Crystal & Symmetry & Case & Theory & Remark & Magnetic moment per atom [μB/atom] & experiment \\
\hline
trigonal W$_2$MnTe$_4$Se$_2$ & P3m1 & - & PBEsol+SOC & not the ground state & 0.28 & - \\
tetragonal PtNi$_3$ & I4/mmm & (100)-layered antiferromagnetic order & GGA-PBEsol & - & 0.00 & Ni0.75Pt0.25 (alloy): saturation moment per atom 0.44 μB \\